First-principles data

At the PBE level, NbGe2 [I4/mmm] (started as MoSi2 type) shows an E$_{f}$ of -0.29 eV atom⁻¹. When NbGe2 (hexagonal, P6222) is measured, the formation enthalpy is -87.1 kJ/mol (298 K, derived from disproportionation temperature and thermodynamic data).